r²SCAN+rVV10 run on bare Co(0001) slab, surface Co atom (bonded to 12 Co; 1.9 Å below the surface's top heavy atom; one of 16 alike) finished: smallest bond length d(Co–Co) = 2.39 angstrom, largest bond length d(Co–Co) = 2.51 angstrom